We ran PW91 on orthorhombic ScTaRu₂Si₂ (Pmn2₁, #31) and found that its electronic density of states near the Fermi level (within about 0.4 eV) is 0.521 states/eV per atom.
We ran PBEsol on a Zn atom occupying a Cu lattice site (Zn_Cu) in rhombohedral InCu₃O₂ (R-3m, #166) (1/12 substitution) and found that its electronic density of states near the Fermi level (within about 0.4 eV) is 0.179 states/eV per atom.
When a neutral Li vacancy defect (Vac_Li) (next to 4 In and 4 Li) in cubic Li₂PdIn (F-43m, #216) (32-atom supercell) is calculated with PBE, the electronic density of states near the Fermi level (within about 0.4 eV) is 0.405 states/eV per atom.
When a Zn atom occupying a Li lattice site (Zn_Li) in tetragonal Li₂MnCoAs₂ (P-4m2, #115) (1/8 substitution) is calculated with PBE (remark: doubtful), the electronic density of states near the Fermi level (within about 0.4 eV) is 0.582 states/eV per atom, the spin polarisation near the Fermi level is -4.87 %, the total magnetization of the cell is 6.382 Bohr magnetons and the highest spin magnetic moment among all atomic sites is 2.382 Bohr magnetons.
We ran PBEsol on a Ti atom occupying a Ta lattice site (Ti_Ta) in monoclinic TaNb₂C₃ (P2/m, #10) (1/4 substitution) and found that its electronic density of states near the Fermi level (within about 0.4 eV) is 0.344 states/eV per atom.
We ran revPBE on a Sn atom occupying a Ga lattice site (Sn_Ga) (site 2 of 6) in trigonal Ga₆N₅As (P3m1, #156) (doped with 16.7% tin) and found that its electronic density of states near the Fermi level (within about 0.4 eV) is 0.197 states/eV per atom.
When Hg substituting for Cu in half-Heusler MgCuSb (F-43m) (1 in 8) is calculated with PBEsol, the electronic density of states near the Fermi level (within about 0.4 eV) is 0.172 states/eV per atom.
We ran MS2 on trigonal NbMoS₂Se₂ (P3m1, #156) (remark: doubtful: the average over energy may be far from the value at the Fermi level itself, and can even change the other way) and found that its electronic density of states near the Fermi level (within about 0.4 eV) is 0.370 states/eV per atom.
We ran PW91 on hexagonal Nb₃CN₂ (P-6m2, #187) and found that its electronic density of states near the Fermi level (within about 0.4 eV) is 0.385 states/eV per atom.
When S substituting for As in GaAlNAs (R3m) (1 in 7) is calculated with PBE, the electronic density of states near the Fermi level (within about 0.4 eV) is 0.096 states/eV per atom.
We ran PBE on a neutral Ru-on-Al antisite defect (Ru_Al) in orthorhombic RuCuAl (Fmmm, #69) (24-atom supercell) and found that its electronic density of states near the Fermi level (within about 0.4 eV) is 0.789 states/eV per atom.
We ran PBE on orthorhombic MoReS₂Te₂ (Imm2, #44) and found that its electronic density of states near the Fermi level (within about 0.4 eV) is 0.399 states/eV per atom.
When TaTi3Si4 (Pmmm) is calculated with SCAN, the electronic density of states near the Fermi level (within about 0.4 eV) is 0.528 states/eV per atom.
When a Sn atom occupying a W lattice site (Sn_W) in orthorhombic VWN₂ (Pmm2, #25) (doped with 25% tin) is calculated with r2SCAN (remark: doubtful: the average over energy may be far from the value at the Fermi level itself, and can even change the other way), the electronic density of states near the Fermi level (within about 0.4 eV) is 0.374 states/eV per atom.
When a Zr atom occupying a Ti lattice site (Zr_Ti) (6-fold site) in trigonal Ti₃W₃Al₂C₄ (P-3m1, #164) (doped with 16.7% zirconium) is calculated with PBE, the electronic density of states near the Fermi level (within about 0.4 eV) is 0.410 states/eV per atom.
When trigonal In₃NPAs (P3m1, #156) is calculated with LAK, the electronic density of states near the Fermi level (within about 0.4 eV) is 0.076 states/eV per atom.
When a neutral C vacancy defect (Vac_C) in antiperovskite Ti₃TlC (35-atom supercell) is calculated with PBE, the electronic density of states near the Fermi level (within about 0.4 eV) is 0.908 states/eV per atom.
When a Cd atom occupying an Al lattice site (Cd_Al) (next to 3 Ag, 6 Al, 4 Co and 1 Ru) in trigonal Ru₂Co₃AgAl₆ (P-3m1, #164) (doped with 5.56% cadmium) is calculated with PBE, the electronic density of states near the Fermi level (within about 0.4 eV) is 0.504 states/eV per atom, the spin polarisation near the Fermi level is -4.30 %, the total magnetization of the cell is 3.479 Bohr magnetons and the highest spin magnetic moment among all atomic sites is 0.573 Bohr magnetons.
When trigonal TaSi₄C₅ (P3m1, #156) is calculated with r2SCAN, the electronic density of states near the Fermi level (within about 0.4 eV) is 0.190 states/eV per atom.
We ran PBEsol on monoclinic TiTaSi₄ (C2, #5) and found that its electronic density of states near the Fermi level (within about 0.4 eV) is 0.411 states/eV per atom.
When F substituting for O in InLiO (P4/mmm) (1 in 8) is calculated with r2SCAN, the electronic density of states near the Fermi level (within about 0.4 eV) is 0.124 states/eV per atom.
We ran PBE on a neutral Pt vacancy defect (Vac_Pt) in trigonal PtSeTe (P3m1, #156) (27-atom supercell) and found that its electronic density of states near the Fermi level (within about 0.4 eV) is 0.378 states/eV per atom.
We ran PBEsol on C14 zirconium dialuminide and found that its electronic density of states near the Fermi level (within about 0.4 eV) is 0.379 states/eV per atom.
We ran PBE on a neutral Ta vacancy defect (Vac_Ta) (3-fold site) in rhombohedral Ta₂Nb₂C₃ (R3m, #160) (28-atom supercell) and found that its electronic density of states near the Fermi level (within about 0.4 eV) is 0.469 states/eV per atom.
We ran revTPSS on a W atom occupying a Hf lattice site (W_Hf) in C15 HfV₂ (doped with 12.5% tungsten) and found that its electronic density of states near the Fermi level (within about 0.4 eV) is 1.755 states/eV per atom.
When a Pb atom occupying a Sb lattice site (Pb_Sb) in half-Heusler NiMnSb (1/8 substitution) is calculated with LDA, the electronic density of states near the Fermi level (within about 0.4 eV) is 0.309 states/eV per atom, the spin polarisation near the Fermi level is 66.50 %, the total magnetization of the cell is 31.01 Bohr magnetons and the highest spin magnetic moment among all atomic sites is 3.883 Bohr magnetons.
When monoclinic Hf₂ZrSe₄Te₂ (C2/m, #12) is calculated with LAK, the electronic density of states near the Fermi level (within about 0.4 eV) is 0.126 states/eV per atom.
We ran rev-vdW-DF2 on Sb substituting for Se in Pt2S2SeTe (P3m1) (1 in 4) and found that its electronic density of states near the Fermi level (within about 0.4 eV) is 0.258 states/eV per atom.
When a Bi atom occupying a Se lattice site (Bi_Se) in cubic palladium diselenide (1/16 substitution) is calculated with rSCAN, the electronic density of states near the Fermi level (within about 0.4 eV) is 0.521 states/eV per atom.
When a Mg atom occupying a Sc lattice site (Mg_Sc) in cubic Sc₄Ir₇Si₆ (Im-3m, #229) (1/8 substitution) is calculated with r2SCAN, the electronic density of states near the Fermi level (within about 0.4 eV) is 0.387 states/eV per atom.
We ran PBE on Pb substituting for Nb (site 2 of 4) in Nb2WMo (Pmm2) (12.5% Pb) and found that its electronic density of states near the Fermi level (within about 0.4 eV) is 0.631 states/eV per atom.
When a Sn atom occupying an As lattice site (Sn_As) (8-fold site) in tetragonal CsCu₄As₃ (P4/mmm, #123) (1/12 substitution) is calculated with PBE, the electronic density of states near the Fermi level (within about 0.4 eV) is 0.458 states/eV per atom.